Computed values

crystal, symmetry, case, method, remark, result
alpha-elemental iron, -, indium at a substitutional site (In_Fe), DFT-PBEsol, the same calculation in RPBE missed its lab check, relaxation volume 8.2 Å³; slope of the formation energy with tensile biaxial strain in the (110) plane -143 meV/%; slope of the formation energy with tensile strain under uniaxial stress along [100] -35 meV/%
bare (010) surface of β-Ga₂O₃, -, "ligand transfer O* + SiF4 → O-SiF3* + F*, which hands F to a top Ga atom (originally bonded to 3 O), periodic surface cell, 1.37 nm² in area", r²SCAN+rVV10, "not checked against measurements; the surface is metastable, as it has a lower form", "adsorption energy before reaction (negative if bound) -2.13 eV; reaction energy (from the separated reactants to the product) -2.20 eV; reaction energy (from the separated reactants to the product, at the best site found) -2.64 eV"
clean α-Al₂O₃(0001), -, "C atom (bonded to N and 3 C; C-N 1.50 Å, C-C 1.52 to 1.53 Å) of intact adsorbed W(NtBu)2(NMe2)2, surface concentration Γ = 0.73 nm⁻²", HSE06 ΔSCF on r²SCAN+rVV10 geometries, not checked against measurements, core-level C 1s binding-energy shift (relative to C bonded to N and 3 C in gaseous W(NtBu)2(NMe2)2) 0.31 eV
"Ru(0001)-(2×2)-O (0.25 ML, hcp sites) after adsorption of 11.9 Cl/nm²", -, "reaction HCl(g) → Cl(surface) + 1/2 H2(g), periodic surface cell, 1.01 nm² in area", RPBE//r²SCAN+rVV10, "r2SCAN+rVV10 missed its lab check; a rebuilt layer, which a real surface needn't reach", mean reaction energy (from zero up to this coverage) 0.14 eV
a free-standing (101) film of 12 cation layers cut from monoclinic (P21/c) HfO2, -, bare, r²SCAN+rVV10, not checked against measurements; the k-mesh can miss a band edge, ionisation energy (mean of both faces) 6.30 eV; electron affinity (mean of both faces) 1.75 eV; calculated band gap (counting any surface states) 4.55 eV
titanium aluminum nitride TiAlN₂, #141, "vacancy-mediated tin diffusion, ordered compound, not a random alloy, X_N–V_N pair (X = migrating atom)", RPBE on r²SCAN geometries, the same calculation in r2SCAN missed its lab check, activation energy of diffusion at a fixed vacancy concentration 1.87 eV
HfF₃(AsH₃)⁺ + F + 2e⁻ channel in electron ionization of gaseous HfF₄(AsH₃), -, -, PBE0-D3(BJ)//ωB97X-D3(BJ), not checked against measurements, thermochemical threshold energy at 0 K 12.90 eV
α-cristobalite SiO2(101) with 4.9 single silanols per nm², -, "band of the Hf-Cl stretch of Cl bonded to Hf (the higher in wavenumber of 2 such; one mode per cell) at the reacting site after the step O-HfCl3* + N2H4 → O-HfCl2(NHNH2)* + HCl (earlier: HfCl4 binds at O-H and loses Cl as HCl), 1.6 nm² cell", rev-vdW-DF2, the product may have lower forms, mean length of the stretching bonds 2.356 Å
transition structure for gas-phase silyl-group transfer between TaCl₅ and SiHCl₃ to form Ta(SiCl₃)Cl₄ and HCl, -, singlet reaction channel, ωB97X-D3(BJ), -, Ta-Cl distance (breaking bond) 2.76 Å; Ta-Cl Mayer bond order (breaking bond) 0.46; H-Si distance (breaking bond) 1.91 Å; H-Si Mayer bond order (breaking bond) 0.20; Ta-Si distance (forming bond) 2.73 Å; Ta-Si Mayer bond order (forming bond) 0.64
amorphous In-Ga-Zn oxide (In:Ga:Zn = 4:1:1), -, "Zn atom (bonded to 4 O; 3.59 Å from the defect) at an O vacancy holding one H (charge -1; as H on metal; the missing O was bonded to 4 In; nearest metals Ga at 1.7 Å, In at 1.7 Å, In at 1.8 Å, In at 3.2 Å and Zn at 3.6 Å)", DFT-r2SCAN, "not checked against measurements; a learned potential made the glass; it may ionize in a larger cell; metals trap two of the electrons, and in HSE06 such forms are almost never as stable as charge +1; without the cell's charged background, about 0.2 eV higher per unit of positive charge; with the core hole its sign may differ", initial-state Zn 1s binding-energy shift (relative to its element's mean in the defect-free film) 0.01 eV; initial-state Zn 1s binding-energy shift (relative to the same atom without the defect) -0.09 eV
adsorbate-free m-ZrO₂(1̄11), -, "ligand transfer O* + NbCl5 → O-NbCl4* + Cl*, which hands Cl to a top Zr atom (originally bonded to 6 O), periodic surface cell, 1.33 nm² in area", r²SCAN+rVV10, not checked against measurements, adsorption energy before reaction (negative if bound) -3.36 eV; reaction energy (from the separated reactants to the product) -3.64 eV
bare Mo(110), -, "diethylzinc adsorbed, 1.12 nm² cell", r²SCAN+rVV10, -, shortest distance from the molecule's Zn to the surface's Mo 2.58 Å; shortest distance from the molecule's C to the surface's Mo 2.37 Å; elongation of the molecule's most stretched Zn-C bond on adsorption 15 %; net Bader charge of the adsorbed molecule -0.44 e